Calculated properties

formula; space group; method; high-frequency dielectric constant ε_∞; wavenumber of the lowest optical phonon at the Γ point [cm-1]; highest optical phonon frequency for q → 0 including the nonanalytic term [cm-1]
Al2Mg2BaN4; Cm; r²SCANh; 4.96; 110; 788